Simulation summary

When a Ga atom (bonded to 5 O at 1.86 to 2.19 Å) in amorphous InGaZnO4 quenched at 270 K/ps (defect-free, quenched sample 2) is calculated with r2SCAN with semicore states (remark: such values missed their lab check; a learned potential made the glass), the ⁷¹Ga QCC (C_Q) is 22.2 MHz.
We ran r2SCAN on a Ga atom (bonded to 5 O; 2.94 Å from the defect) at an O vacancy holding one H (charge -1; as H on metal; the missing O was bonded to 3 Ga; nearest metals Ga at 1.3 Å, Ga at 1.6 Å, Ga at 2.6 Å, Ga at 3.5 Å and Ga at 3.5 Å) in Ga2O3 in the amorphous phase (remark: such values missed their lab check; a learned potential made the glass; metals trap two of the electrons, and in HSE06 such forms are almost never as stable as charge +1) and found that its ⁷¹Ga QCC (C_Q) is -12.6 MHz and its electric field gradient asymmetry parameter is 0.78.
We ran HSE06 on r2SCAN geometries on a Ga atom (bonded to 4 O; 2.64 Å from the defect) at an O vacancy holding two H (charge 0; as two H on metals; the missing O was bonded to 3 In and 1 Ga; nearest metals Ga at 1.9 Å, In at 2.2 Å, In at 2.3 Å, In at 2.5 Å and In at 3.4 Å) in amorphous In-Ga oxide (In:Ga = 2:1) (remark: such values missed their lab check; a learned potential made the glass; the sign means little, as η is near 1) and found that its ⁷¹Ga QCC (C_Q) is -18.3 MHz.
We ran r2SCAN on a Ga atom (bonded to 5 O; 3.48 Å from the defect) at an O vacancy holding two H (charge 0; as two H on metals; the missing O was bonded to 1 Ga and 3 Zn; nearest metals Ga at 1.8 Å, Zn at 2.0 Å, Zn at 2.2 Å, Zn at 2.2 Å and Ga at 3.0 Å) in amorphous multicomponent oxide with In, Ga and Zn cations in a mole ratio of 1:3:2 (remark: such values missed their lab check; a learned potential made the glass) and found that its ⁷¹Ga QCC (C_Q) is -20.3 MHz and its electric field gradient asymmetry parameter is 0.72.
We ran r2SCAN on a Ga atom (with a share of the trapped electrons; neighbours O at 1.83, 1.89 and 1.90 Å; nearest metal Zn at 2.60 Å; 1.55 Å from the defect) at an O vacancy (charge 0; the missing O was bonded to 1 Ga and 2 Zn; nearest metals Ga at 1.6 Å, Zn at 1.6 Å, Zn at 1.7 Å, Zn at 3.2 Å and Ga at 3.3 Å) in amorphous Ga-Zn oxide (Ga:Zn = 1:5) (remark: such values missed their lab check; a learned potential made the glass) and found that its ⁷¹Ga QCC (C_Q) is -15.4 MHz and its electric field gradient asymmetry parameter is 0.06.
When a Ga atom (bonded to 5 O at 1.86 to 2.33 Å) in amorphous In-Ga-Zn oxide (In:Ga:Zn = 2:1:1) (defect-free, quenched sample 6) is calculated with r2SCAN with semicore states (remark: such values missed their lab check; a learned potential made the glass), the ⁷¹Ga QCC (C_Q) is 25.3 MHz.
We ran HSE06 on r2SCAN geometries on a Ga atom (bonded to 4 O; to 5 O without the defect; 3.46 Å from the defect) at interstitial H (charge +1; as a hydroxyl; nearest metals Zn at 2.5 Å, In at 2.5 Å, Zn at 2.7 Å, In at 2.8 Å and Ga at 3.5 Å) in amorphous In-Ga-Zn oxide (In:Ga:Zn = 3:1:2) (remark: such values missed their lab check; a learned potential made the glass; includes a lasting rearrangement of the glass) and found that its ⁷¹Ga QCC (C_Q) is -13.8 MHz.
When a Ga atom (bonded to 5 O at 1.85 to 2.34 Å) in amorphous indium-gallium oxide (1:1 In:Ga) (defect-free, quenched sample 2) is calculated with r2SCAN with semicore states (remark: such values missed their lab check; a learned potential made the glass), the ⁷¹Ga QCC (C_Q) is 14.1 MHz.
We ran LAK on r2SCAN geometries on a Ga atom (bonded to 4 O; 2.54 Å from the defect) at interstitial H (charge -1; as a hydroxyl; nearest metals Ga at 2.5 Å, Ga at 2.6 Å, Ga at 2.6 Å, In at 2.9 Å and In at 2.9 Å) in amorphous In-Ga-Zn oxide (In:Ga:Zn = 2:3:1) (remark: such values missed their lab check; a learned potential made the glass; it may ionize in a larger cell; metals trap two of the electrons, and in HSE06 such forms are almost never as stable as charge +1) and found that its ⁷¹Ga QCC (C_Q) is -29.8 MHz.
We ran LAK on r2SCAN geometries on a Ga atom (bonded to 6 O; to 5 O without the defect; 2.63 Å from the defect) at interstitial H (charge -1; as a hydroxyl; nearest metals In at 2.6 Å, Ga at 2.6 Å, In at 2.8 Å, In at 2.8 Å and In at 3.1 Å) in amorphous indium-gallium oxide (3:1 In:Ga) (remark: such values missed their lab check; a learned potential made the glass; it may ionize in a larger cell; metals trap two of the electrons, and in HSE06 such forms are almost never as stable as charge +1; includes a lasting rearrangement of the glass) and found that its ⁷¹Ga QCC (C_Q) is 12.8 MHz.
We ran r2SCAN with semicore states on a Ga atom (bonded to 4 O at 1.82 to 1.85 Å) in amorphous gallium-zinc oxide (5:1 Ga:Zn) (defect-free, quenched sample 1) (remark: such values missed their lab check; a learned potential made the glass) and found that its ⁷¹Ga QCC (C_Q) is 19.0 MHz.
When a Ga atom (neighbours O at 1.84, 1.91, 2.07 and 2.20 Å; H at 1.68 Å; nearest metal Zn at 2.91 Å; 1.68 Å from the defect) at an O vacancy holding one H (charge +1; as H on metal; the missing O was bonded to 1 In, 1 Ga and 1 Zn; nearest metals Ga at 1.8 Å, Zn at 1.9 Å, In at 2.2 Å, In at 3.5 Å and Ga at 3.5 Å) in amorphous In-Ga-Zn oxide (In:Ga:Zn = 2:1:2) is calculated with LAK on r2SCAN geometries (remark: such values missed their lab check; a learned potential made the glass), the ⁷¹Ga QCC (C_Q) is -20.1 MHz and the electric field gradient asymmetry parameter is 0.85.